Simulation summary

When gaseous GeCl3I (name: trichloroiodogermane) is calculated with G0W0@ωB97X-D3(BJ)//ωB97X-D3(BJ) (remark: not checked against measurements), the ionization energy of occupied level 9, counted from the highest, degenerate levels grouped is 22.3 eV, the ionization energy of occupied level 10, counted from the highest, degenerate levels grouped is 25.5 eV and the ionization energy of occupied level 11, counted from the highest, degenerate levels grouped is 26.6 eV.